According to DFT (PBEsol), In3Ga3PSb5 (#25) has an extinction coefficient at 193 nm of 2.358.

At the DFT (PBEsol) level, cubic KNbO3 (under uniaxial strain of -0.5% in the [001] direction) (remark: doubtful: two programs disagree under PBEsol) shows an extinction coefficient at 193 nm of 0.468.

At the DFT (PBEsol) level, Ca2ZnO2I2 (C2/m) shows an extinction coefficient at 193 nm of 1.890.

At the DFT (PBEsol) level, ZnInAsSe (#160) shows an extinction coefficient at 193 nm of 2.353.

According to DFT (PBEsol), Cu2HgSiSSe3 (#8) has an extinction coefficient at 193 nm of 1.884.

According to DFT (PBEsol), BaTeF6 (#5) (remark: doubtful) has an extinction coefficient at 193 nm of 0.654.

At the DFT (PBEsol) level, Ca3Mg2Li2P4 (#164) shows an extinction coefficient at 193 nm of 2.324.

According to rev-vdW-DF2, AlAsSiS (#156) has an extinction coefficient at 193 nm of 2.966.

According to DFT (PBEsol), K2SnCl4I2 (#139) has an extinction coefficient at 193 nm of 1.076.

According to DFT (PBEsol), Na2SnCl4I2 (#139) has an extinction coefficient at 193 nm of 1.065.

According to DFT (PBEsol), SbN3 (R3) has an extinction coefficient at 193 nm of 1.506.

At the DFT (PBEsol) level, BaHfAs2O8 (P-3m1) shows an extinction coefficient at 193 nm of 0.984.

According to DFT-LDA, LiSeAsS (#8) has an extinction coefficient at 193 nm of 1.846.

At the DFT (PBEsol) level, CsKCa2Bi2 (P4mm) shows an extinction coefficient at 193 nm of 1.039.

According to DFT (PBEsol), HfO2 (#205) (remark: doubtful: two programs disagree under PBEsol) has an extinction coefficient at 193 nm of 1.618.

According to DFT (PBEsol), CsTaSb2O8 (#12) (remark: doubtful: two programs disagree under PBEsol) has an extinction coefficient at 193 nm of 1.036.

According to DFT (PBEsol), BaHfN2O8 (#164) has an extinction coefficient at 193 nm of 0.988.

At the DFT (PBEsol) level, 2H-YCuO2 (#194) (remark: doubtful: two programs disagree under PBEsol) shows an extinction coefficient at 193 nm of 0.736.

According to DFT (PBEsol), PbRhO3 (#194) (lattice fixed to that of BaRhO3) (remark: doubtful) has an extinction coefficient at 193 nm of 1.984.

According to MGGAC, ordered Cs2GeCl2I0.5Br1.5 (#38) (remark: doubtful) has an extinction coefficient at 193 nm of 0.459.

According to BEEF-vdW, Cd2GeO4 (#139) has an extinction coefficient at 193 nm of 0.965.

According to DFT (PBEsol), Ag2AlGaSe4 (I-4) has an extinction coefficient at 193 nm of 2.039.

According to DFT (PBEsol), Mg2ZnGeO4 (#12) has an extinction coefficient at 193 nm of 1.236.

According to r2SCAN meta-GGA, MoCl3 (Pm-3m) (at 1.5 GPa) (remark: doubtful) has an extinction coefficient at 193 nm of 1.534.